First-principles data

* rhombohedral Sb₄Te₂Se (space group R3̄m, no. 166): r2SCAN+D4 modulus of rigidity 19 GPa, Young's modulus of elasticity 47 GPa
* tetragonal CaIn₂Bi (space group P4mm, no. 99): r2SCAN+rVV10 modulus of rigidity 14 GPa, Young's modulus of elasticity 38 GPa
* monoclinic Sr₄Cu₂O₇ (space group P2₁/c, no. 14): r2SCAN+rVV10 modulus of rigidity 63 GPa, Young's modulus of elasticity 159 GPa
* hexagonal Pd₂AsSe (space group P6̄m2, no. 187): r2SCAN+rVV10 modulus of rigidity 23 GPa, Young's modulus of elasticity 65 GPa
* Rb2BaO2 (space group Pbcn): r²SCAN modulus of rigidity 10 GPa, Young's modulus of elasticity 27 GPa
* Rb3NaRu2O8 (space group P-3m1): r²SCAN modulus of rigidity 17 GPa, Young's modulus of elasticity 43 GPa
* tetragonal Ru₄Rh₅ (space group I4/mmm, no. 139): r²SCAN modulus of rigidity 189 GPa, Young's modulus of elasticity 469 GPa
* Sr2LaBiO6 (space group P21/c): r2SCAN+rVV10 modulus of rigidity 54 GPa, Young's modulus of elasticity 141 GPa
* monoclinic Li₂MnCrO₄ (space group C2/c, no. 15): r²SCAN modulus of rigidity 81 GPa, Young's modulus of elasticity 201 GPa
* orthorhombic ScFeAl (space group Cmcm, no. 63): r²SCAN modulus of rigidity 68 GPa, Young's modulus of elasticity 166 GPa
* tetragonal CsGdS₄ (space group P4/nbm, no. 125): r²SCAN modulus of rigidity 23 GPa, Young's modulus of elasticity 59 GPa
* ErFe3(BO3)4 (space group R32): r2SCAN+U modulus of rigidity 63 GPa, Young's modulus of elasticity 169 GPa
* ZrGeO4 (space group I41/amd): r²SCAN modulus of rigidity 89 GPa, Young's modulus of elasticity 235 GPa
* cubic ordered Sr₀.₂₅Ca₀.₇₅O (space group Pm3̄m, no. 221): r²SCAN modulus of rigidity 74 GPa, Young's modulus of elasticity 182 GPa
* Ti2Mn (space group Fd-3m): r²SCAN modulus of rigidity 41 GPa, Young's modulus of elasticity 108 GPa
* D03 Ti₃Nb: GGA-PBEsol modulus of rigidity 9 GPa, Young's modulus of elasticity 27 GPa